DFT results

Pt3Ga7 [Im-3m] (structure optimized with r2SCAN) was studied in r²SCAN, where its ρ₀λ product (constant mean free path approximation) equals 17.5 ×10⁻¹⁶ Ω m².
Within PBE0-D3(BJ), gaseous SnH3(CF3) is found to have a dipole moment μ of 2.39 D, an orbital energy of the HOMO of -8.89 eV, a theoretical H-L gap of 8.44 eV, a ZPE correction to the electronic energy of 88.2 kJ mol⁻¹, an absolute entropy at 298 K (standard state) of 340 J/(mol K) and an ω of the strongest IR band (harmonic) of 1119 cm-1.
gaseous BH2(NHtBu) (name: (tert-butylamino)borane) was studied in CCSD(T)//ωB97X-D3(BJ) (remark: not checked against measurements), where its adiabatic IE equals 9.41 eV.
the reaction Ti(cyclo[CCHCHCHCHCH])* → Ti* + cyclo[CCHCHCHCHCH]* on Si-terminated C54-TiSi2(111) was studied in rev-vdW-DF2 (remark: this method puts whole depositions too far uphill), where its Δ_rE for separately adsorbed species equals 0.99 eV.
Within HSE06 (relaxed in HSE06), the self-trapped-hole peroxide state (q = +2) in low-density amorphous InGaZnO4 (ρ = 5.53 g/cm³) (on atoms within a few Å of an O site at the VBM, initially bonded to Ga (1.84 Å), Zn (1.87 Å) and Zn (1.91 Å)) (remark: a learned potential made the glass; not checked against measurements, and a related check on crystals missed; one site in one model; the glass itself moved as HSE06 relaxed it) is found to have a correlation energy U including structural relaxation of -0.47 eV.
the reaction Ru(PhEt)(chd)* → Ru(cyclo[CH2CHCHCHCHCH])(PhEt)* + H* on Ru(0001) precovered with 3.8 NH per nm² (1.59 nm² cell, PhEt: ethylbenzene, chd: 1,3-cyclohexadiene) was studied in optB88-vdW//rev-vdW-DF2 (remark: the same calculation in rev-vdW-DF2 missed its lab check on clean surfaces' barriers), where its barrier height from the adsorbed reactant to the transition state equals 0.94 eV and its transition-state destabilization relative to the clean surface, both energies referenced to the gas (positive = less stable) equals 0.51 eV.
Ag in place of one Si atom 2.1 Å below the Ru/Si-terminated CsCl-type RuSi(110) surface was studied in BEEF-vdW on rescaled rev-vdW-DF2 geometries (remark: the same calculation in rev-vdW-DF2 missed its lab check on pure metals), where its reaction energy ΔE for host + Ag(s) → Ag-substituted host + Si(s) equals 3.17 eV and its E_segr from a like site at 4.2 Å depth to this site (negative if exothermic) equals 0.23 eV.
A C atom (in C10H10Ru; bonded to H, 2 C and Ru; one of 8 alike) of reacted RuCp2 (rearranged) on bare NiSi(010), in the setting Pnma, whose b is the shortest axis (coverage 0.89 per nm²) was studied in r2SCAN ΔSCF on r2SCAN+rVV10 geometries (remark: its lab check passed, but had no case like this; the thin slab distorts; the surface is metastable, as it has a lower form; other products may be lower), where its E_B(C 1s) (E_F = 0, calibrated to one experimental line) equals 285.42 eV.